InSb2Se4 (R-3m), (0001) surface by r2SCAN+rVV10 -> work function 4.8 eV
Mo₇Zr(2 0 1) slab (P4/mmm, no. 123) by DFT-r2SCAN -> work function 3.9 eV
Pd₂Ac₅O₁₂(1 1 -2) slab (C2/m, no. 12) by DFT-r2SCAN -> work function 4.9 eV
Co8Ge (I4/mmm), (100) surface by DFT-r2SCAN -> work function 4.7 eV
Sc₂SiSe(0 1 0) slab (Cmcm, no. 63) by DFT-r2SCAN -> work function 3.5 eV
Fe₅Ge₂B(1 1 0) slab (I4/mcm, no. 140) by DFT-r2SCAN -> work function 4.5 eV
Heusler Ni₂LiGe(1 1 0) slab, spin polarization neglected by DFT-r2SCAN -> work function 4.0 eV
Sc₃AsTe₂(1 3 1) slab (C2/m, no. 12) by r2SCAN+rVV10 -> work function 3.5 eV
In2VO5 (Pnma), (100) surface by DFT-r2SCAN -> work function 4.7 eV
δ′-NbN (P63/mmc), (20-21) surface by DFT-r2SCAN -> work function 3.7 eV [lab value: NbN (phase not stated): work function 3.92 eV]
CoHf₂(1 1 0) slab (I4/mcm, no. 140) by DFT-r2SCAN -> work function 3.7 eV
Pt₄HfMg₃(2 2 1) slab (Pmma, no. 51) by DFT-r2SCAN -> work function 4.2 eV
Zn₄Zr₃Mg(1 1 4) slab (I4/mmm, no. 139) by DFT-r2SCAN -> work function 4.3 eV
In₃ZnMg₄(1 1 0) slab (P4/mmm, no. 123) by r2SCAN+rVV10 -> work function 4.0 eV
Hg₃Li(0001) slab (P6₃/mmc, no. 194) by DFT-r2SCAN -> work function 3.9 eV
D023 Al₃Hf(1 1 2) slab by DFT-r2SCAN -> work function 4.2 eV
Pd3Te2 (Cmcm), (110) surface by r2SCAN+rVV10 -> work function 4.8 eV
Al₂NbTi₃(11-20) slab (P-3m1, no. 164) by r2SCAN+rVV10 -> work function 4.6 eV
L12 Cu3Al (Pm-3m), (221) surface by DFT-r2SCAN -> work function 4.6 eV
Hf5Sn3 (P63/mcm), (0001) surface by r2SCAN+rVV10 -> work function 3.5 eV
Ti₂GeC MAX phase(10-10) slab by DFT-r2SCAN -> work function 4.0 eV
Ni₂Re(1 1 0) slab (Immm, no. 71), spin polarization neglected by DFT-r2SCAN -> work function 5.2 eV
Sn₂AlZr₅(2 1 0) slab (I4/mcm, no. 140) by DFT-r2SCAN -> work function 3.9 eV
V₂Hf₂C₃(2 0 1) slab (C2/m, no. 12) by DFT-r2SCAN -> work function 3.8 eV
AuPd₇(1 1 0) slab (Fm-3m, no. 225) by DFT-r2SCAN -> work function 4.9 eV
SrLa3Te4 (R-3m), (01-15) surface by r2SCAN+rVV10 -> work function 2.4 eV
Ti3SnN (Cmcm), (011) surface by DFT-r2SCAN -> work function 3.8 eV
Al₂Cu₅Pd(1 1 3) slab (P-4m2, no. 115) by DFT-r2SCAN -> work function 4.7 eV
Ga₇PdPr₂(1 1 0) slab (P-4m2, no. 115) by DFT-r2SCAN -> work function 3.8 eV
GaTaRh₂(1 1 0) slab (I4/mmm, no. 139) by DFT-r2SCAN -> work function 4.3 eV
Sn₃CoFe₂(0 1 0) slab (Cmmm, no. 65) by DFT-r2SCAN -> work function 4.3 eV
Zn₃Au₂La(21-31) slab (P6/mmm, no. 191) by DFT-r2SCAN -> work function 3.8 eV